Computed values

With rev-vdW-DF2, we obtain for a parallel bilayer of MoSi2N4 midway between AbBcBbA BcCaCcB and AbBcBbA CaAbAaC stacking (stacking read from the bottom up, capitals denote anions, electrostatically doped in a symmetric double-gate geometry, carrier temperature 300 K, ions clamped) (remark: not checked against measurements) an electronic free energy relative to AbBcBbA BcCaCcB stacking with 3×10¹³ holes per cm² of 11.49 meV per unit cell, an electronic free energy relative to AbBcBbA BcCaCcB stacking with 1×10¹³ holes per cm² of 11.52 meV per unit cell, an electronic free energy relative to AbBcBbA BcCaCcB stacking with 0.3×10¹³ holes per cm² of 11.45 meV per unit cell, an electronic free energy relative to AbBcBbA BcCaCcB stacking with no carriers of 11.38 meV per unit cell, an electronic free energy relative to AbBcBbA BcCaCcB stacking with 0.3×10¹³ electrons per cm² of 11.45 meV per unit cell and an electronic free energy relative to AbBcBbA BcCaCcB stacking with 1×10¹³ electrons per cm² of 11.49 meV per unit cell.